{"formula": "SrPd4Si", "sg": "Pmma", "xc": "AM05", "density of states within about 0.4 eV of the Fermi level [states/eV per atom]": 0.352}
{"formula": "Hf6CuZn5", "sg": "Immm", "case": "(001) slab, 13.8-Å-thick slab", "xc": "HSE", "work function [eV]": 4.4}